1. Nb₂HfUC₄ in P2/m, neutral C vacancy defect (VC): r²SCAN with the RPA's correction RPA-corrected carbon vacancy formation energy 1.56 eV